W substituting for one Ru atom at a depth of 1.3 Å in Al-terminated RuAl(100) by r2SCAN+rVV10 on rescaled rev-vdW-DF2 geometries (remark: the same calculation in rev-vdW-DF2 missed its lab check on pure metals) => substitution energy (W taken from solid W, Ru returned to solid Ru) 2.39 eV, segregation energy (from the like site 4.3 Å deep, negative if this site is favored) 1.07 eV
one indium atom incorporated on the cobalt sublattice of CoSi at 4.3 Å below the Co/Si-terminated (100) face by BEEF-vdW on rescaled rev-vdW-DF2 geometries (remark: the same calculation in rev-vdW-DF2 missed its lab check on pure metals; the clean slab may be magnetic) => substitution energy (In taken from gaseous InH3 minus 3/2 H2, Co returned to ferromagnetic solid Co) 2.38 eV
substitutional Ti atom in the top layer of Cu(100) by rev-vdW-DF2 (remark: this method missed its lab check on pure metals; magnetic, but relaxed without spin) => substitution energy (Ti taken from solid Ti, Cu returned to solid Cu) 0.58 eV, segregation energy (from the like site 5.4 Å deep, negative if this site is favored) 0.51 eV
substitutional Pd at the Si site 2.5 Å below the Ni/Si-terminated NiSi(111) surface, cell edges b₀ < a₀ < c₀ by RPBE on rescaled rev-vdW-DF2 geometries (remark: the same calculation in rev-vdW-DF2 missed its lab check on pure metals) => substitution energy (Pd taken from solid Pd, Si returned to solid Si) 0.96 eV, segregation energy (from the like site 4.9 Å deep, negative if this site is favored) -0.25 eV
Ti-doped Ru(10-10) (one substitutional dopant, site 3.0 Å below the surface) by RPBE on rescaled rev-vdW-DF2 geometries (remark: the same calculation in rev-vdW-DF2 missed its lab check on pure metals) => substitution energy (Ti taken from solid Ti, Ru returned to solid Ru) -1.27 eV, segregation energy (from the like site 4.6 Å deep, negative if this site is favored) -0.23 eV
substitutional Ge at the Rh site 2.3 Å below the Al/Rh-terminated RhAl(110) surface by rev-vdW-DF2 (remark: this method missed its lab check on pure metals; metastable, as a structure with a displaced host atom lies lower) => substitution energy (Ge taken from solid Ge, Rh returned to solid Rh) 2.75 eV, segregation energy (from the like site 4.3 Å deep, negative if this site is favored) -0.89 eV
substitutional C atom in the top layer of Mo(111), C displaced from the lattice site after relaxation by r2SCAN+rVV10 on rescaled rev-vdW-DF2 geometries (remark: the same calculation in rev-vdW-DF2 missed its lab check on pure metals) => substitution energy (C taken from gaseous CH4 minus 2 H2, Mo returned to solid Mo) 1.75 eV, segregation energy (from the like site 5.2 Å deep, negative if this site is favored) -2.55 eV
In in place of one Al atom in the top plane of the Al-terminated γ-TiAl(110) surface, indices of the four-atom cell by RPBE on rescaled rev-vdW-DF2 geometries (remark: the same calculation in rev-vdW-DF2 missed its lab check on pure metals) => substitution energy (In taken from gaseous InH3 minus 3/2 H2, Al returned to solid Al) -1.80 eV, segregation energy (from the like site 5.5 Å deep, negative if this site is favored) -0.81 eV
C in place of one N atom in the top plane of the N-terminated ε-TaN(10-11) surface by r2SCAN+rVV10 on rescaled rev-vdW-DF2 geometries (remark: the same calculation in rev-vdW-DF2 missed its lab check on pure metals) => substitution energy (C taken from gaseous CH4 minus 2 H2, N returned to gaseous NH3 minus 3/2 H2) 2.86 eV
substitutional Mg at a lattice site 1.9 Å below the ferromagnetic Co(0001) surface by r2SCAN+rVV10 on rescaled rev-vdW-DF2 geometries (remark: the same calculation in rev-vdW-DF2 missed its lab check on pure metals) => substitution energy (Mg taken from solid Mg, Co returned to ferromagnetic solid Co) 1.15 eV, segregation energy (from the like site 4.0 Å deep, negative if this site is favored) 0.08 eV
Si-terminated CoSi2(111) surface with one Si atom at 4.5 Å depth replaced by C by r2SCAN+rVV10 on rescaled rev-vdW-DF2 geometries (remark: the same calculation in rev-vdW-DF2 missed its lab check on pure metals; the thin clean slab is slightly more stable with its upper planes slid; a whole plane shifted sideways, so it may depend on the slab's size; in this small cell a structure with slid planes lies lower) => substitution energy (C taken from gaseous CH4 minus 2 H2, Si returned to solid Si) 4.39 eV
Cu in place of one Ta atom 1.3 Å below the Al-terminated Al3Ta(110) surface, Cu relaxes off the site by r2SCAN+rVV10 on rescaled rev-vdW-DF2 geometries (remark: the same calculation in rev-vdW-DF2 missed its lab check on pure metals) => substitution energy (Cu taken from solid Cu, Ta returned to solid Ta) 1.79 eV, segregation energy (from the like site 4.0 Å deep, negative if this site is favored) -0.09 eV
single Al antisite atom on the Ni sublattice, 1.4 Å beneath the Al-terminated (100) surface of NiAl by rev-vdW-DF2 (remark: this method missed its lab check on pure metals; the clean slab may be magnetic) => substitution energy (Al taken from solid Al, Ni returned to ferromagnetic solid Ni) 1.62 eV
Si in place of one Zr atom 1.1 Å below the Si-terminated ZrSi2(021) surface, axes c < a < b by RPBE on rescaled rev-vdW-DF2 geometries (remark: the same calculation in rev-vdW-DF2 missed its lab check on pure metals) => substitution energy (Si taken from solid Si, Zr returned to solid Zr) 3.29 eV
As in place of one Cu atom 3.5 Å below the Al-terminated θ-CuAl2(001) surface by rev-vdW-DF2 (remark: this method missed its lab check on pure metals) => substitution energy (As taken from gaseous AsH3 minus 3/2 H2, Cu returned to solid Cu) 0.54 eV
P in place of one Si atom 2.5 Å below the Si-terminated tetragonal MoSi2(112) surface by rev-vdW-DF2 (remark: this method missed its lab check on pure metals) => substitution energy (P taken from gaseous PH3 minus 3/2 H2, Si returned to solid Si) -0.34 eV, segregation energy (from the like site 4.4 Å deep, negative if this site is favored) -0.02 eV